1. tetragonal zinc dibromide [I-42d]: r2SCAN meta-GGA hole mass (harmonic mean over directions) 0.941 m_e
2. monoclinic C₅H₈F₄N₂O [C2/c], +1.5% biaxial strain in the (001) plane: r2SCAN+D3(BJ) (remark: doubtful) hole mass (harmonic mean over directions) 8.864 m_e
3. monoclinic C₄H₂N₁₀O₇ [Pc], at 3 GPa: SOGGA11 hole mass (harmonic mean over directions) 3.473 m_e
4. triclinic C₁₀H₆I₂N₂O₄ [P-1]: DFT-LDA hole mass (harmonic mean over directions) 3.781 m_e
5. tetragonal ordered Cs₀.₅Rb₀.₅H [P4/mmm]: DFT-LDA hole mass (harmonic mean over directions) 0.400 m_e
6. cubic SiN₂ [Pa-3], +2.4% uniaxial strain along [001], other dimensions held: r2SCAN meta-GGA (remark: doubtful) hole mass (harmonic mean over directions) 0.702 m_e
7. tetragonal CdSiN₂ [I-42d], +2.4% biaxial strain in the (001) plane, other dimensions held: r2SCAN meta-GGA (remark: doubtful) hole mass (harmonic mean over directions) 1.080 m_e
8. orthorhombic BaLa₂O₄ [Cmcm], -0.75% uniaxial strain along [100]: vdW-DF-C09 hole mass (harmonic mean over directions) 1.721 m_e
9. monoclinic Sr₂ZnO₂Cl₂ [C2/m]: r2SCAN+rVV10 hole mass (harmonic mean over directions) 2.300 m_e
10. triclinic KGaBr₆ [P1], on the lattice of RbGaBr6: DFT (PBEsol) (remark: doubtful) hole mass (harmonic mean over directions) 2.636 m_e
11. trigonal Sn₂As₂Se₅ [P-3m1]: r2SCAN+D3(BJ) (remark: doubtful: the gap is so narrow that the bands may be inverted) hole mass (harmonic mean over directions) 0.102 m_e
12. rhombohedral Ga₄B₃N₇ [R3]: r2SCAN meta-GGA hole mass (harmonic mean over directions) 0.556 m_e
13. orthorhombic ordered W₀.₇₅Mo₀.₂₅S₂ [Imm2], at 2 GPa: DFT-LDA hole mass (harmonic mean over directions) 0.573 m_e
14. C7H4Br2Se [P21/m]: PBEsol+D3(BJ) (remark: doubtful) hole mass (harmonic mean over directions) 2.743 m_e
15. trigonal RbPtO₆I [P-31c]: r2SCAN meta-GGA (remark: doubtful) hole mass (harmonic mean over directions) 5.942 m_e
16. triclinic C₅H₄P₂O₃Se₂ [P-1]: r2SCAN+D4 hole mass (harmonic mean over directions) 2.021 m_e
17. C18H8N4O2 [C2/m], at 2 GPa: HSE06+D3 (remark: doubtful) hole mass (harmonic mean over directions) 1.660 m_e
18. Cd6TiO8 [Fm-3m]: MGGAC hole mass (harmonic mean over directions) 0.910 m_e
19. rhombohedral NaCdCl₃ [R-3]: HLE17 (remark: doubtful) hole mass (harmonic mean over directions) 2.724 m_e
20. rhombohedral Li₅HF₄ [R-3m], +4.5% biaxial strain in the (0001) plane, other dimensions held: SG4 hole mass (harmonic mean over directions) 1.547 m_e, energy relative to the unstrained cell 12.80 meV/atom, mean in-plane stress, positive in tension 6.006 GPa
21. trigonal PbCdSe₂ [P3m1], at 4 GPa: DFT-LDA hole mass (harmonic mean over directions) 0.809 m_e
22. tetragonal ordered AlP₀.₅Sb₀.₅ [I-42d]: MS1 hole mass (harmonic mean over directions) 0.366 m_e
23. B2PAs [I-42d], +1.6% uniaxial strain along [001], other dimensions held: r2SCAN meta-GGA hole mass (harmonic mean over directions) 0.250 m_e, energy relative to the unstrained cell 3.147 meV/atom, uniaxial stress, positive in tension 5.113 GPa
24. rhombohedral Cs₂InBiI₆ [R3], +1.5% shear strain between [1-100] and [0001]: optB88-vdW (remark: doubtful: the cells may differ in a second way, such as a distortion that only some of them made, so their differences needn't come from the stated change) hole mass (harmonic mean over directions) 0.072 m_e